tetragonal lanthanum platinum boride (LaPt4B4) [#86]
functional: r²SCAN
theoretical energy band gap: 0.00 eV

TlSbSe2 [P21/m]
functional: HSE06+D3
theoretical energy band gap: 0.82 eV
expt.: TlSbSe2 (monoclinic, P21): band gap = 0.82 eV (single crystal)

Ni3O4 [Cmmm]
functional: HSE
theoretical energy band gap: 2.30 eV

monoclinic cesium antimonide (Cs3Sb7) [#4]
functional: HSE
theoretical energy band gap: 1.33 eV